We ran r2SCAN on orthorhombic zirconium disilicide (Cmcm) and found that its density is 4.88 g/cm³, its energy above competing phases is -5 meV/atom and its states at Fermi level is 0.21 per eV per atom. Experimentally, it has a density of 4.87 g/cm³ (orthorhombic).